Computed values

- triclinic ordered Sn₀.₄₃₇₅Ge₀.₃₁₂₅Si₀.₂₅ (P1), neutral tin-on-germanium antisite (Sn(Ge)) (next to 1 Ge and 3 Sn), 32-atom cell, chemical potentials of the pure elements: HSE (remark: doubtful: it includes the strain energy of another functional's geometry) ΔEf 0.18 eV
- MoVS4, neutral S vacancy (next to 1 Mo and 2 V) in a sheet, 36-atom cell, from the pure elements: HSE (remark: doubtful: it includes the strain energy of another functional's geometry) ΔEf 1.61 eV
- orthorhombic Mn₃FeNi₁₂ (Cmmm): r²SCAN+rVV10 DOS within ~0.4 eV of EF 0.533 states/eV per atom, spin polarisation in the vicinity of the Fermi level -32.95 %, max. atomic spin moment ms 3.634 Bohr magnetons
- rhombohedral ordered Ag₃In₀.₅Al₀.₅(11-20) (R-3), 7.6 Å thick film: HSE (remark: doubtful: it includes the strain energy of another functional's geometry) surface energy σ 0.80 J/m²
- orthorhombic In₂TeMoO₈(100) (Cmmm), 10.1 Å thick film: r²SCAN mean NN distance 1.928 angstrom, slab thickness d between the centres of the outermost atoms 9.555 angstrom, shortest nearest-neighbor distance 1.776 angstrom
- tetragonal La₃ScPd₁₂ (P4/mmm), neutral lanthanum interstitial (Laᵢ), 32 atoms per supercell: r²SCAN+SOC DOS within ~0.4 eV of EF 0.274 states/eV per atom
- cubic UAuCu₄ (F-43m), zinc substituting for copper (Zn(Cu)), doped with 25% zinc: GGA-PBEsol (remark: not the ground state) spin polarisation in the vicinity of the Fermi level 88.24 %
- tetragonal Zr₅Se₄ (I4/m): SOGGA11 (remark: doubtful: it includes the strain energy of another functional's geometry) formation energy from the elements -1.29 eV per atom
- tetragonal Y₃PdZn₂(110) (P4/mmm), 9.9 Å thick film: MACE-MPA-0 (machine-learned potential) surface energy σ 0.95 J/m²
- cubic In (indium) (Im-3m): HSE theoretical band-gap energy 0.00 eV; vs measured: In (phase not stated): band gap 0 eV (a metal, no gap)
- hexagonal ScRuGa (P-62m), neutral gallium monovacancy (V(Ga)) (next to 6 Ru and 3 Sc), 27 atoms per supercell: r²SCAN average outward breathing displacement of the defect's nearest neighbours -0.109 angstrom, largest displacement of a host atom 0.408 angstrom
- GaGe2Sb (I-42d): GGA-PBEsol single-crystal elastic constant C33 89.64 GPa, single-crystal elastic constant C44 42.46 GPa, Poisson's ratio (Hill) 0.246, Vickers hardness HV from an empirical formula 5.156 GPa, aggregate compressional wave velocity VP 4.331 km s⁻¹, speed of sound (shear waves, polycrystal) 2.514 km s⁻¹
- orthorhombic PdAu₅In₂ (Pbam), neutral palladium monovacancy (V(Pd)), 32-atom cell, chemical potentials of the pure elements: PET-OMAD-S (machine-learned potential) ΔEf 0.80 eV
- monoclinic Cd₆Zn₄Se₂Te₅S₃ (Pm): GGA-PBEsol (remark: doubtful: the gap is so narrow that the bands may be crossed or inverted) theoretical band-gap energy 0.09 eV
- hexagonal BeO (beryllium oxide) (P6₃/m), (0001) surface, 4.1 Å thick film: PET-OMAD-S (machine-learned potential) surface energy σ 1.33 J/m²
- cubic LiHfRhPb (F-43m): ωB97X lowest photon energy hν with α ≥ 10 μm⁻¹ 5.793 eV, reflectance R at λ = 589 nm 26.11 %, n at 589 nm 3.090, extinction coefficient at 589 nm 0.000, n at 193 nm 5.992, extinction coefficient at 193 nm 1.803